First-principles data

P substitutionals on Ti sites at the (131) TB in C54 TiSi2, 1.37 nm⁻² solute, setting a < b < c by r2SCAN => d_min(P-Si) 2.43 Å, d_min(P-Ti) 2.47 Å, net atomic charge of the P solute from Bader analysis -1.14 e, grain boundary expansion relative to the clean boundary, measured along the boundary normal 0.00 Å